## Pd5NiSi3 in I-4m2, #119
r2SCAN results
lattice parameter along the a axis: 4.011 Å
c-axis length: 16.57 Å
crystal density: 8.410 g/cm3
average nearest-neighbor distance: 2.414 Å
minimum first-shell coordination distance d_min of Si: 2.381 Å
longest Si–neighbour distance in the first coordination sphere: 2.495 Å

## ZnO in P3m1
r2SCAN results
lattice parameter along the a axis: 3.237 Å
c-axis length: 15.72 Å
crystal density: 5.685 g/cm3
average nearest-neighbor distance: 1.975 Å
minimum first-shell coordination distance d_min of O: 1.974 Å
longest O–neighbour distance in the first coordination sphere: 1.984 Å
experimental value: ZnO (zincite, P63mc): density = 5.606 g/cm³

## SnSc3 in Pm-3m, #221
r2SCAN results
lattice parameter along the a axis: 4.509 Å
crystal density: 4.593 g/cm3
average nearest-neighbor distance: 3.188 Å

## MnWTi in I4mm, #107, biaxially strained by -1% in the (110) plane
r2SCAN results
lattice parameter along the a axis: 2.997 Å
c-axis length: 9.315 Å
crystal density: 11.38 g/cm3
average nearest-neighbor distance: 2.549 Å
minimum first-shell coordination distance d_min of Ti: 2.580 Å
longest Ti–neighbour distance in the first coordination sphere: 3.158 Å

## Ru4VSc3 in R-3m, #166, biaxially strained by +0.75% in the (0001) plane
r2SCAN results
lattice parameter along the a axis: 4.478 Å
c-axis length: 21.62 Å
crystal density: 7.830 g/cm3
average nearest-neighbor distance: 2.611 Å
minimum first-shell coordination distance d_min of Ru: 2.574 Å
longest Ru–neighbour distance in the first coordination sphere: 3.306 Å

## SnHf3 in Cmcm, #63
r2SCAN results
lattice parameter along the a axis: 6.140 Å
unit-cell parameter b: 10.98 Å
c-axis length: 5.071 Å
crystal density: 12.70 g/cm3
average nearest-neighbor distance: 3.048 Å

## Ni2Co2RuSi10 in R3m, #160, under an applied pressure of 3 GPa
r2SCAN results
lattice parameter along the a axis: 3.755 Å
c-axis length: 47.56 Å
crystal density: 5.294 g/cm3
average nearest-neighbor distance: 2.285 Å

## PtHf2S2Se4 in Cm, #8, +2% [001] uniaxial strain
r2SCAN+D3(BJ) results
lattice parameter along the a axis: 13.73 Å
unit-cell parameter b: 3.675 Å
c-axis length: 8.784 Å
crystal density: 7.346 g/cm3
average nearest-neighbor distance: 2.514 Å
minimum first-shell coordination distance d_min of Se: 2.517 Å

## Al2AgTe4 in P-42m, #111
r2SCAN results
lattice parameter along the a axis: 5.772 Å
c-axis length: 6.716 Å
crystal density: 4.988 g/cm3
average nearest-neighbor distance: 2.653 Å

## CdTeMoO6 in P-42_1m, #113, +3% [110] uniaxial strain
r2SCAN+rVV10 results
lattice parameter along the a axis: 5.314 Å
c-axis length: 8.935 Å
crystal density: 5.691 g/cm3
average nearest-neighbor distance: 1.862 Å
minimum first-shell coordination distance d_min of Mo: 1.713 Å
longest Mo–neighbour distance in the first coordination sphere: 1.882 Å
experimental value: unstrained CdTeMoO6 (tetragonal, P-421m): a = 5.286 Å, density = 5.59 g/cm³ (directly measured density)

## Zn5S3Se2 in R3m, -0.75% uniaxial strain along [0001]
r2SCAN results
lattice parameter along the a axis: 3.892 Å
c-axis length: 47.36 Å
crystal density: 4.659 g/cm3
average nearest-neighbor distance: 2.357 Å
minimum first-shell coordination distance d_min of Se: 2.412 Å
longest Se–neighbour distance in the first coordination sphere: 2.450 Å

## CoVGe in Pnma, #62, biaxially strained by -0.8% in the (001) plane
r2SCAN results
lattice parameter along the a axis: 5.975 Å
unit-cell parameter b: 3.603 Å
c-axis length: 6.949 Å
crystal density: 8.104 g/cm3
average nearest-neighbor distance: 2.366 Å
minimum first-shell coordination distance d_min of Co: 2.289 Å